Simulation summary

compound; symmetry; system; theory; density of electronic states g(E) within roughly 0.2 eV on either side of the Fermi level [states/eV per atom]
ordered Zr0.5Ti0.5NiSi2; Pm; +4.5% biaxial strain parallel to (010); rSCAN; 0.333
Au3PdSn4; P2/m; -; PBE; 0.343
TiVMoN3; P3m1; under 6 GPa pressure; LAK; 0.458
WS3; Imma; +1% biaxial strain in the (010) plane; PBE; 0.563